DFT results

Crystal	Space group	System	Method	Remark	Result
a-InGaZnO4 (cooling rate 270 K/ps)	-	Ga atom (bonded to 5 O at 1.86 to 2.18 Å), sample 7, generated by quenching, no defect introduced	HSE06 on r2SCAN geometries	such values missed their lab check; a learned potential made the glass	quadrupole coupling C_Q of ⁷¹Ga -16.7 MHz
TiSi2	Fddd, no. 70	Si-rich by 0.2 at.%, a < b < c	RPBE + transition-state theory with r2SCAN vibrations	the same calculation in r2SCAN missed its lab check on diffusion in compounds; leaves out a mechanism that could be faster; a lower path may exist	Arrhenius activation energy at 300 °C of the net-transport (not tracer) diffusivity of whole formula units (along a) 4.00 eV; log10 of the net-transport (not tracer) diffusivity of whole formula units in cm²/s at 100 °C (along a) -56.1; log10 of the net-transport (not tracer) diffusivity of whole formula units in cm²/s at 300 °C (along a) -37.2; log10 of the net-transport (not tracer) diffusivity of whole formula units in cm²/s at 400 °C (along a) -32.0